Task: estimate the r²SCAN+rVV10 result for NaCr4Rh(CO)20(C2HNF2)3(CN)F2 in P1.
Answer: maximum on-site magnetic moment 1.38 Bohr magnetons and μ_0M_s 0.04 T